Simulation summary

Pd4SiGe3 in Pm | PET-OMat-S (machine-learned potential) | Debye characteristic temperature from elastic data 298.5 K
ordered Cs0.5Rb0.5CaYTe3 in Amm2, orthorhombic, 1/1 superlattice | MACE-MPA-0 (machine-learned potential) | Debye characteristic temperature from elastic data 132.3 K
CuAu-ordered In0.5Ga0.5Sb, 1/1 superlattice | PET-OMat-S (machine-learned potential) | Debye characteristic temperature from elastic data 204.4 K
TaWMo2As4 in Pmm2, orthorhombic | SevenNet-l3i5 (machine-learned potential) | Debye characteristic temperature from elastic data 291.5 K
Al2NP in P3m1, trigonal | PET-MAD-S 1.6 (machine-learned potential) | Debye characteristic temperature from elastic data 666.5 K
Al2Ga2PAs2Sb in Cm, 2 + 2 superlattice | PET-OMAD-S+D3(BJ) (machine-learned potential) | Debye characteristic temperature from elastic data 323.6 K
V4C2AsP in P-6m2, hexagonal, 1/1 superlattice | PET-OMAD-S (machine-learned potential) | Debye characteristic temperature from elastic data 683.6 K
H2CaCdO2Cl2 in P3m1, trigonal, 1/1 superlattice | PBE | Debye characteristic temperature from elastic data 254.9 K